crystal  symmetry  functional  remark  hole conductivity effective mass (directional harmonic mean) [m_0]
trigonal In2CH2  #164  HSE  doubtful  0.295